Computed values

| Formula | Case | Theory | Remark | Result |
|---|---|---|---|---|
| adsorbed CH3O on Rh(111) with preadsorbed PF3 at 3.0 per nm² | 1.01 nm² surface supercell | r2SCAN+rVV10//rev-vdW-DF2 | the same calculation in rev-vdW-DF2 missed its lab check on clean surfaces; the slab's lower magnetic state isn't used | formation energy relative to CH4(g), H2O(g) and H2(g) 0.76 eV; adsorption energy penalty vs. the clean surface (positive = weaker binding) -0.04 eV |
| Mo replacing Al near the interface of amorphous Al2O3 on a single MoS2 layer | 2.3 Å into the amorphous Al2O3 from interface 1, at a site bonded to 4 O, Fermi level at the VBM of monolayer MoS2, against bcc Mo and fcc Al | HISS | one site in one model; a hybrid's energy for a metal is a doubtful reference; not checked against measurements | formation energy of the defect with charge q = +1 2.69 eV; formation energy of the defect with charge q = 0 5.15 eV |
| atomic H adsorbed on Si-terminated MnP-type RhSi(011) (axes b < a < c) precovered with 4.4 CH2CHCH2 per nm² | 1.58 nm² surface supercell | RPBE//rev-vdW-DF2 | the same calculation in rev-vdW-DF2 missed its lab check on clean surfaces | formation energy E_f with respect to gaseous H2 -0.20 eV; adsorption energy penalty vs. the clean surface (positive = weaker binding) 0.02 eV |
| Si vacancy near the SiO2/Si0.75Ge0.25(001) interface (Si0.75Ge0.25 strained to Si) | 5.0 Å from interface 1 toward the Si0.75Ge0.25 interior, site neighbours 1 Ge + 3 Si, Fermi level at the valence-band edge of Si0.75Ge0.25, relative to elemental Si | r2SCAN meta-GGA | one site in one model; a nearby site is lower; a lower state of another sort isn't counted; not converged with the cell's size; not checked against measurements | formation energy of the defect with charge q = 0 3.30 eV |
| chlorine interstitial close to the amorphous Al2O3/amorphous InGaZnO4 interface | 0.9 Å into the amorphous InGaZnO4 from interface 1, bonded to 1 Ga + 1 Zn at charge +1, bonded to 1 Ga + 1 Zn at charge -1, Fermi level at the VBM of amorphous InGaZnO4, against Cl2 molecules | r2SCAN meta-GGA | one site in one model; includes a wider rearrangement of the stack; the defect moves or rebonds away from this site; not checked against measurements | formation energy of the defect with charge q = +1 0.01 eV; formation energy of the defect with charge q = 0 0.55 eV |
| nitrogen incorporated in place of oxygen in an amorphous InGaZnO4 network quenched at 270 kelvin per picosecond | fourfold oxygen site, bonds before substitution 1.87 and 1.92 Å to Ga, 2.18 Å to In and 2.22 Å to Zn, εF at the CBM, ½N2 and ½O2 as references | HSE06 hybrid DFT | a learned potential made the glass; not checked against measurements, and a related check on crystals missed; one site in one model; may include the glass's own relaxation | formation energy at charge +1 5.04 eV |
| CH3CH2CH2C on θ-CuAl2(101), Al/Cu termination | - | optB88-vdW//rev-vdW-DF2 | the same calculation in rev-vdW-DF2 missed its lab check | reaction energy of formation from gaseous CH4 and gaseous H2 3.44 eV |
| Si/Ti-terminated Ti5Si3(0001) with adsorbed SiI2OCH(CH3)2 | - | RPBE//rev-vdW-DF2 | the same calculation in rev-vdW-DF2 missed its lab check; the program warned about an electronic state; some starts fell apart, so it may be short-lived | formation energy referenced to gas-phase CH4, H2O, SiH4, HI and H2 -0.99 eV |
| SiN(CH3)2 on C-precovered (6.2 C/nm²) Ru/Si-terminated CsCl-type RuSi(110) | 0.97 nm² surface supercell | RPBE//rev-vdW-DF2 | the same calculation in rev-vdW-DF2 missed its lab check on clean surfaces; the surface itself rearranges; the layer rearranges into a higher form than its reference, and a lower one may exist; an adsorbed state may be short-lived; may include a further rebuilding of the surface | formation energy relative to CH4(g), NH3(g), SiH4(g) and H2(g) 2.33 eV; adsorption energy penalty vs. the clean surface (positive = weaker binding) 0.94 eV |
| RuO3(OH) adsorbed on Al/Ru-terminated RuAl(110) | - | rev-vdW-DF2 | this method missed its lab check | reaction energy of formation from solid ruthenium, gaseous H2O and gaseous H2 0.07 eV |
| Mo/N-terminated β-Mo2N(001) with adsorbed Mo(NH2)(PF3)4 | - | optB88-vdW//rev-vdW-DF2 | the same calculation in rev-vdW-DF2 missed its lab check; some starts fell apart, so it may be short-lived | formation energy with Mo(s), HF(g), PH3(g), NH3(g) and H2(g) as reference species -11.74 eV |
| SiCl adsorbed on O-precovered (11.8 nm⁻²) Si-terminated Mo3Si(110) | 1.35 nm² surface supercell | r2SCAN+rVV10//rev-vdW-DF2 | the same calculation in rev-vdW-DF2 missed its lab check on clean surfaces; the surface itself rearranges; the layer rearranges into a higher form than its reference, and a lower one may exist; an adsorbed state may be short-lived; the layer has a lower arrangement that the search missed | formation energy relative to SiH4(g), HCl(g) and H2(g) -0.92 eV |
| adsorbed SiH3 on the Ni-terminated δ-phase Ni2Si(100) slab (lattice parameters b < a < c) with a preadsorbed Cl coverage of 5.7 nm⁻² | 1.05 nm² surface supercell | optB88-vdW//rev-vdW-DF2 | the same calculation in rev-vdW-DF2 missed its lab check on clean surfaces | reaction energy of formation from gaseous SiH4 and gaseous H2 -1.21 eV; adsorption energy penalty vs. the clean surface (positive = weaker binding) 0.42 eV |
| Al(CH3CH(CH2)CH3)2Cp adsorbed on Al-terminated Ni2Al3(10-11) | - | r2SCAN+rVV10//rev-vdW-DF2 | the same calculation in rev-vdW-DF2 missed its lab check; an adsorbate's ring lies on the surface, and has nearly left its metal | formation energy relative to gas-phase Al(CH3CH(CH2)CH3)2Cp -2.16 eV; reaction energy of formation from solid aluminum, gaseous CH4 and gaseous H2 10.11 eV |
| Pt on Si's site near the interface of pseudomorphic Si0.75Ge0.25 on Si(001) | 1.9 Å into the Si from interface 1, at a site bonded to 4 Si, Fermi level at the VBM of Si0.75Ge0.25, against fcc Pt and Si | HISS | one site in one model; a hybrid's energy for a metal is a doubtful reference; not checked against measurements | formation energy of the defect with charge q = +2 0.64 eV; formation energy of the defect with charge q = +1 0.45 eV; formation energy of the defect with charge q = 0 0.57 eV; formation energy of the defect with charge q = -1 1.33 eV; formation energy of the defect with charge q = -2 2.53 eV |
| adsorbed Si(CH3)2(N(C(CH3)(NCH3))(CH3)) on the Co(0001) surface | - | r2SCAN+rVV10//rev-vdW-DF2 | the same calculation in rev-vdW-DF2 missed its lab check | formation energy relative to CH4(g), NH3(g), SiH4(g) and H2(g) 2.99 eV |